Calculated properties

| Compound | Symmetry | Theory | Result |
|---|---|---|---|
| YBiSiO5 | No. 61 | DFT (r2SCAN) | nearest neighbours (Si–O) 1.62 Å; nearest neighbours (Bi–O) 2.15 Å; nearest neighbours (Y–O) 2.29 Å |
| TiWSi | No. 62 | DFT (r2SCAN) | states at the Fermi level per eV per atom of its element (Ti 3d) 0.68; states at the Fermi level per eV per atom of its element (W 5d) 0.44; states at the Fermi level per eV per atom of its element (Si 3p) 0.071 |
| YMg2Al6 | No. 191 | DFT (r2SCAN) | volume 19.4 Å³ per atom |
| Cu2F3 | No. 44 | DFT (r2SCAN) | magnetisation 0.19 T; spin polarisation at Fermi level -100 % |